DFT results

| formula | method | remark | ΔH of reaction at 298 K [kJ mol⁻¹] |
|---|---|---|---|
| gas-phase protolytic ligand exchange between MoI4 and CH3CH(CH3)OH forming Mo(CH3CH(CH3)O)I3 and HI | PBE0-D3(BJ)//ωB97X-D3(BJ) | the same calculation in ωB97M-V missed its lab check on transition metals' reaction enthalpies | 19.1 |